DFT results

Task: estimate the DFT-PBEsol result for CsNbS3 (Amm2).
Answer: lowest optical phonon at the zone centre (negative if imaginary) 46.06 cm⁻¹

Task: estimate the DFT-PBEsol result for Hf3TiC2Ge2 (P3m1).
Answer: elastic constant C44 117.9 GPa, Poisson's ratio (Hill average) 0.242, longitudinal speed of sound in a polycrystal 5.355 km/s, transverse speed of sound in a polycrystal 3.126 km/s and elastic Debye temperature 419.4 K

Q: What does HISS give for HgCd2S2Te (P3m1)?
A: The calculated smallest direct gap is 0.446 eV and the hole mass (harmonic mean over directions) is 0.223 m_e.

Q: What does DFT-r2SCAN give for GaAlS3 (R3c)?
A: The formation energy is -0.93 eV/atom.

Task: estimate the CHGNet 0.3.0 (machine-learned potential) result for ordered Mg0.5Zn0.5Te (Pmc2_1) (+1.2% biaxial strain in the (100) plane).
Answer: energy relative to the unstrained cell 1.326 meV/atom and mean in-plane stress, positive in tension 0.540 GPa

Task: estimate the DFT-PBEsol result for chalcopyrite CuAlS2 (I-42d) (at 4 GPa).
Answer: lowest optical phonon at the zone centre (negative if imaginary) 72.58 cm⁻¹, mean lattice thermal conductivity at 300 K 8.600 W/(m K), lattice thermal conductivity across the c axis at 300 K 8.554 W/(m K), lattice thermal conductivity along the c axis at 300 K 8.691 W/(m K) and mean lattice thermal conductivity at 300 K with a single isotope of each element 8.647 W/(m K)

Task: estimate the PET-MAD-S 1.6 (machine-learned potential) result for SrAu2PdGe (Imm2) (remark: doubtful: it relaxed to a cell whose proportions differ from the given one's by over 8%).
Answer: bulk modulus 85 GPa

Q: What does HSE06+BSE give for cubic K2LiAlF6?
A: The binding energy of the lowest direct exciton is 1.782 eV and the refractive index at 589 nm with excitons is 1.484.
In the lab, K2LiAlF6 (phase not stated) shows a refractive index of 1.391 (at 589 nm, middle principal value).